Computed values

Compound	Space group	Functional	Result
AuIn3O6	P-1	DFT (r2SCAN)	second-order elastic constant C45 1.5 GPa; second-order elastic constant C46 -7.0 GPa; second-order elastic constant C56 -3.0 GPa
TaIrGa	P-62m	DFT (r2SCAN)	product of resistivity and electron mean free path along the least favourable axis 36.1 ×10⁻¹⁶ Ω m²
C13H11BrO2	P21	r2SCAN+rVV10	nearest-neighbour bond length d(C–H) 1.08 Å; nearest-neighbour bond length d(C–O) 1.23 Å; nearest-neighbour C–C distance 1.35 Å; nearest-neighbour bond length d(C–Br) 1.90 Å
La2Pt4AgP3	P-4m2	DFT (r2SCAN)	plasma frequency 3.47 eV; √⟨v_F²⟩ 4.03 ×10⁵ m/s; bulk resistivity × electron mean free path 18.5 ×10⁻¹⁶ Ω m²; min. plasma freq. 2.37 eV; maximum plasma frequency 3.90 eV; figure of merit ρλ along the optimal transport axis 15.2 ×10⁻¹⁶ Ω m²
ScAu2Sb	P4/mmm	DFT (r2SCAN)	colour parameter L* 80; a* coordinate in CIELAB color space 0.00; CIELAB b* 2; C* value in CIELAB color space 2
Cr2HfS4	C2/m	DFT (r2SCAN)	average Bader charge of Cr 1.29 e; average Bader charge of Hf 2.00 e; average Bader charge of S -1.15 e
HfTa2Fe9	R-3m	DFT (r2SCAN)	bulk modulus B 182 GPa
Hf4Rh7Si6	Im-3m	DFT (r2SCAN)	computed bandgap energy 0.0 eV